Computed values

At the MACE-MPA-0 (machine-learned potential) level, BaZnSi3 (I4mm) shows a C44 of 31.84 GPa, a Poisson's ratio (Voigt–Reuss–Hill average) of 0.325, a vL (polycrystal) of 4.439 km/s, an aggregate shear-wave velocity VS of 2.261 km/s and an elastic Debye temperature θD of 273.8 K.
At the v2-sregTM level, TiIrGe (P-6m2) (+0.75% uniaxial strain along [0001]) shows a D(E) averaged from about 0.2 eV below to about 0.2 eV above EF of 0.706 states/eV per atom and a mean Fermi speed of 3.988 10⁵ m/s.
At the AM05 level, the lanthanum aluminum indium oxide LaAlIn2O6 (R-3) (remark: doubtful) shows a harmonic mean of the directional hole effective masses of 1.944 mₑ.
According to LDA, Hf3TaC2N2 (Cmmm) has a calculated bandgap energy of 0.00 eV.
According to HSE06, TiPdNiSn intermetallic (F-43m) has a calculated bandgap energy of 0.00 eV.
According to LDA, L12 CrPd3 (Pm-3m) has a D(E) averaged from about 0.4 eV below to about 0.4 eV above EF of 1.132 states/eV per atom and a max. atomic spin moment ms of 2.709 μB.
At the rigid-ion Morse (force field) level, the lithium tin oxide Li2SnO3 (Cmc21) (remark: without LO-TO splitting) shows a top zone-centre optical mode of 770 cm⁻¹.
At the PBEsol level, the sodium silver phosphide Na2AgP (Cmcm) shows a lowest zone-center optical phonon frequency (negative if imaginary) of 69.08 cm⁻¹.
According to PET-OMat-S (machine-learned potential), YLaSi2 (Amm2) (remark: without LO-TO splitting) has a top zone-centre optical mode of 310 cm⁻¹.
According to r2SCAN, RaMgPH (P3m1) has a lowest zone-center optical phonon frequency (negative if imaginary) of 120.2 cm⁻¹.
At the HSE06 level, SnTiGe2Te2 (P4mm) (+1.2% strain applied along the [001] axis) (remark: without LO-TO splitting) shows a top zone-centre optical mode of 225 cm⁻¹.
According to Tersoff (force field), ordered Si0.5Ge0.5 (Fmmm) (under 3 GPa pressure) (remark: doubtful: it relaxed to a cell whose proportions differ from the given one's by over 8%) has a lowest zone-center optical phonon frequency (negative if imaginary) of 199.6 cm⁻¹.